DFT results

compound & space group & system & functional & result \\
\hline
TiPdTe$_4$ & P$\bar{3}$m1 & Ni replacing Pd, 1 in 4 & DFT (PBEsol) & electronic density of states near the Fermi level (within about 0.4 eV) 0.627 states/eV per atom \\
Nb$_5$Ga$_3$ & - & (101) thin film, about 11 Å thick, with Ta for the outermost Nb & DFT (PBEsol) & work function 4.20 eV \\
BaCoTaO$_5$ & C2/c & neutral Ba-site vacancy, 32-atom cell & r2SCAN meta-GGA & total spin magnetic moment of the cell 18 μB; largest on-site spin moment 3.040 μB \\
Fr$_2$Na$_3$Br$_5$ & C2/m & (010) surface plane, 4.7 Å film & HSE06 hybrid DFT & theoretical electronic band gap 4.92 eV \\
YFeF$_6$ & C2/m & 2D form, 2 layers & rVV10 & largest on-site spin moment 3.998 μB \\
Ca$_4$AlSn$_3$ & I4/mcm & - & DFT-LDA & electronic density of states near the Fermi level (within about 0.4 eV) 0.293 states/eV per atom \\
Ge$_4$TeS$_3$Se$_4$ & P1 & - & rev-vdW-DF2 & CBM effective mass 0.50 mₑ \\
Zr$_4$Ti$_2$BSb$_2$ & Amm2 & - & TM & electronic density of states near the Fermi level (within about 0.4 eV) 0.533 states/eV per atom \\